Simulation summary

Crystal	System	Method	Remark	Result
surface reaction Ir(hfac)(CO)2* -> Ir(CF3C(O)CC(CF3)O)(CO)2* + H* over the (111) facet of Ir precovered with 23.0 B per nm²	1.61 nm² cell, hfac: hexafluoroacetylacetonate	optB88-vdW//rev-vdW-DF2	the same calculation in rev-vdW-DF2 missed its lab check on clean surfaces' barriers; the surface itself rearranges; the layer rearranges into a higher form than its reference, and a lower one may exist; the layer has a lower arrangement that the search missed; the search may have missed a lower arrangement of the layer	activation energy from the adsorbed reactant 2.09 eV
dissociation of adsorbed NiCl2 into adsorbed NiCl and adsorbed Cl on Ni-terminated δ-Ni2Si(100), axes ordered b < a < c, at a CH3 precoverage of 7.6 nm⁻²	in-plane cell area 1.05 nm²	optB88-vdW//rev-vdW-DF2	the same calculation in rev-vdW-DF2 missed its lab check on clean surfaces' barriers; the saddle has no imaginary mode on a rigid slab; the layer rearranges into a higher form than its reference, and a lower one may exist; the search may have missed a lower arrangement of the layer	activation energy from the adsorbed reactant 0.35 eV; E_TS − E(gas-phase reactant) -1.14 eV; transition-state energy relative to that on the clean surface, both referenced to the gas phase 2.40 eV
dissociation of adsorbed HCHO into adsorbed HCO and H on Si/Ti-terminated C54 TiSi2(131) (a < b < c setting)	-	RPBE//rev-vdW-DF2	-	activation energy from the adsorbed reactant 0.99 eV; E_TS − E(gas-phase reactant) -0.67 eV
the reaction SiH3N(CH3)2* → N(CH3)2* + SiH3* on Si-terminated NiSi2(111) precovered with 15.6 Ni per nm²	1.15 nm² cell	RPBE//rev-vdW-DF2	-	activation energy from the adsorbed reactant 1.14 eV; E_TS − E(gas-phase reactant) 0.07 eV
Ru(trimethylenemethane)(CO)3* → Ru(CO)3* + trimethylenemethane* on Ru(10-15) precovered with 11.8 H per nm²	1.69 nm² cell, tmm: trimethylenemethane	optB88-vdW//rev-vdW-DF2	the same calculation in rev-vdW-DF2 missed its lab check on clean surfaces' barriers; a ligand is bound by another atom than usual	activation energy from the adsorbed reactant 0.80 eV
reaction Si3H8* → SiH3SiH2* + SiH3* on Si-terminated CoSi2(111) precovered with 3.4 acac per nm²	1.49 nm² cell, acac: acetylacetonate	r2SCAN+rVV10//rev-vdW-DF2	the same calculation in rev-vdW-DF2 missed its lab check on clean surfaces' barriers; the layer has a lower arrangement that the search missed; the barrier may be too low, as DFT didn't follow the whole path	activation energy from the adsorbed reactant 1.02 eV; E_TS − E(gas-phase reactant) 0.68 eV
CF3C(O)CHC(CF2)OH(ads) → CF2C(O)CHC(CF3)O(ads) + H(ads) on Al/Cu-terminated η2-CuAl(001) in the b < c < a axis setting	-	optB88-vdW//rev-vdW-DF2	the same calculation in rev-vdW-DF2 missed its lab check; the surface itself rearranges	activation energy from the adsorbed reactant 0.73 eV
N(CH3)2* dissociation to CH3NCH2* and H* on NiSi(010) with mixed Ni/Si termination (indexed with b < a < c)	-	r2SCAN+rVV10//rev-vdW-DF2	the same calculation in rev-vdW-DF2 missed its lab check; the barrier may be too low, as DFT didn't follow the whole path	activation energy from the adsorbed reactant 0.68 eV
CHOH* → HCO* + H* on Al/Cu-terminated θ-CuAl2(101)	-	RPBE//rev-vdW-DF2	-	activation energy from the adsorbed reactant 0.81 eV
CHCCHO(a) → CHCCH(a) + O(a) on the Rh(100) facet	-	optB88-vdW//rev-vdW-DF2	the same calculation in rev-vdW-DF2 missed its lab check	activation energy from the adsorbed reactant 1.12 eV; E_TS − E(gas-phase reactant) -2.76 eV
reaction SiH2Cl2* → SiHCl2* + H* on Si-terminated MnP-type RhSi(011) (axes b < a < c) precovered with 4.4 CH2CHCH2 per nm²	in-plane cell area 1.58 nm²	r2SCAN+rVV10//rev-vdW-DF2	the same calculation in rev-vdW-DF2 missed its lab check on clean surfaces' barriers; the layer rearranges into a higher form than its reference, and a lower one may exist; DFT didn't follow the whole path	activation energy from the adsorbed reactant 1.12 eV; activation barrier for the back reaction starting from separately adsorbed products 1.80 eV; E_TS − E(gas-phase reactant) 0.74 eV; transition-state energy relative to that on the clean surface, both referenced to the gas phase 1.28 eV
reaction Ni(tmeda)Cl2* → Ni(CH3N(CH3)CH2CHN(CH3)CH3)Cl2* + H* on Al/Ni-terminated NiAl(110) precovered with 11.0 H per nm²	1.64 nm² cell, tmeda: tetramethylethylenediamine	optB88-vdW//rev-vdW-DF2	the same calculation in rev-vdW-DF2 missed its lab check on clean surfaces' barriers; the surface itself rearranges	activation energy from the adsorbed reactant 2.74 eV; E_TS − E(gas-phase reactant) 0.67 eV; transition-state energy relative to that on the clean surface, both referenced to the gas phase 0.16 eV
dissociation step C2(a) → 2 C(a) on RuAl(110) with an outermost layer of Al and Ru atoms	-	rev-vdW-DF2	this method missed its lab check	activation energy from the adsorbed reactant 1.11 eV
SiHCl3(ads) → SiCl3(ads) + H(ads) on tetragonal WSi2(112) (Si termination, Si precoverage 14.5 nm⁻²)	in-plane cell area 1.24 nm²	optB88-vdW//rev-vdW-DF2	the same calculation in rev-vdW-DF2 missed its lab check on clean surfaces' barriers; an adsorbed state may be short-lived; the search may have missed a lower arrangement of the layer	activation energy from the adsorbed reactant 0.46 eV
*MoO2Cl2 → *MoO2Cl + *Cl on CO*-precovered Mo(110), 7.1 CO* nm⁻²	in-plane cell area 1.12 nm²	RPBE//rev-vdW-DF2	it may split as it lands	activation energy from the adsorbed reactant 0.03 eV
reaction MoH2Cp2* → MoH2(cyclo[CCHCHCHCH])(Cp)* + H* on Mo/Si-terminated tetragonal MoSi2(110)	-	r2SCAN+rVV10//rev-vdW-DF2	the same calculation in rev-vdW-DF2 missed its lab check	activation energy from the adsorbed reactant 0.52 eV; E_TS − E(gas-phase reactant) -2.33 eV
reaction C2* → 2 C* on Al/Co-terminated CoAl(110) precovered with 3.3 I per nm²	in-plane cell area 0.91 nm²	optB88-vdW//rev-vdW-DF2	the same calculation in rev-vdW-DF2 missed its lab check on clean surfaces' barriers; the barrier may be too high, as the path starts above the reactants' lowest state; the saddle has no imaginary mode on a rigid slab; the surface itself rearranges	activation energy from the adsorbed reactant 1.98 eV; activation barrier for the back reaction starting from separately adsorbed products 2.04 eV; transition-state energy relative to that on the clean surface, both referenced to the gas phase 0.58 eV
TaCl* → Ta* + Cl* on Al-terminated Al3Ta(110) with 17.2 Al/nm² preadsorbed	in-plane cell area 1.4 nm²	RPBE//rev-vdW-DF2	the surface itself rearranges; a lower path, on which other bonds change too, may exist; the top lies below the separated reactants or products	activation energy from the adsorbed reactant 1.41 eV
CH3N(CH3)CH(O)CHN(CH3)CH3(a) → CH3N(CH2)CHCH(O)N(CH3)CH3(a) + H(a) on the Co(0001) facet	-	r2SCAN+rVV10//rev-vdW-DF2	the same calculation in rev-vdW-DF2 missed its lab check	activation energy from the adsorbed reactant 1.04 eV
the reaction CH2N* → HCN* + H* on Ru/Si-terminated CsCl-type RuSi(110) precovered with 14.4 Si per nm²	0.97 nm² cell	RPBE//rev-vdW-DF2	-	activation energy from the adsorbed reactant 1.98 eV; transition-state energy relative to that on the clean surface, both referenced to the gas phase 0.03 eV
reaction Zr(MeCp)2(CH3)* → Zr(MeCp)(CH3)* + (MeCp)* on Al-terminated D023-ZrAl3(110)	-	r2SCAN+rVV10//rev-vdW-DF2	the same calculation in rev-vdW-DF2 missed its lab check; the barrier may be far too high, as the path may not begin at the reactant's lowest pose; an earlier saddle may be higher	activation energy from the adsorbed reactant 0.92 eV
the reaction Sc(Me-amd)Cp2* → Sc(Me-amd)(Cp)* + (Cp)* on Al/Sc-terminated Al3Sc(111) precovered with 6.9 CH3 per nm²	2.03 nm² cell, Me-amd: N,N'-dimethylacetamidinate	rev-vdW-DF2	this method missed its lab check on clean surfaces' barriers; only an estimate, as no saddle converged	activation energy from the adsorbed reactant 1.87 eV; E_TS − E(gas-phase reactant) 1.18 eV
reaction SiH3N(CH3)2* → N(CH3)2* + SiH3* on Si-terminated TaSi2(10-12) whose surface already holds 7.9 CH3O per nm²	in-plane cell area 1.53 nm²	RPBE//rev-vdW-DF2	the surface itself rearranges; the layer rearranges into a lower form than its reference; an adsorbed state may be short-lived; it may split as it lands; the layer has a lower arrangement that the search missed; counts from the reactant's rearranged layer; the top may be too high, as its layer is in a higher form than the reactant's; the search may have missed a lower arrangement of the layer; may include a further rebuilding of the surface; only an estimate, as no saddle converged; the reactant is unbound in this method, so this means little	activation energy from the adsorbed reactant 2.93 eV
step with initial state cyclo[CH(O)CHCHCHCH]* and final state CHCHCHCHCHO* on Pt (111)	-	rev-vdW-DF2	this method missed its lab check	activation energy from the adsorbed reactant 0.86 eV